With HISS, we obtain for an O vacancy near the interface of amorphous La2O3 on amorphous SiO2 (1.2 Å into the amorphous SiO2 from interface 1, total charge 0, reaction: Si-Si + a free H atom → Si• + H-Si, or a bridge of H) (remark: one path at one site in one model; not checked against measurements) an energy of the initial state relative to the neutral site alone and an isolated H atom of -0.02 eV, an energy of the transition state relative to the neutral site alone and a free H atom of 0.05 eV and an EFS relative to neutral site + free H atom of -1.29 eV.
Calculations on an O vacancy near the interface of SiO2 on the polar faces of 4H-SiC (5.2 Å into the amorphous SiO2 from interface 1, the Si face, (0001), of 4H-SiC against SiO2, total charge 0, reaction: Si-Si + a free H atom → Si• + H-Si, or a bridge of H) with r²SCAN (remark: one path at one site in one model; the start is hardly a minimum; not checked against measurements) yield an energy of the initial state relative to the neutral site alone and an isolated H atom of -0.06 eV.
Calculations on regular silicon-oxygen bond near the interface of amorphous Y2O3 on amorphous SiO2 (0.7 Å into the amorphous SiO2 from interface 1, total charge 0, reaction: among the atoms of Si-O + a free H atom, a step that breaks Y-O, Y-O and Si-O and forms Y-O, Y-O, Y-O and O-H) with HSE06 (remark: one path at one site in one model; an end point may not be fully relaxed; may include a change elsewhere in the stack; not checked against measurements) yield an energy of the initial state relative to the neutral site alone and an isolated H atom of 0.28 eV and an EFS relative to neutral site + free H atom of -0.39 eV.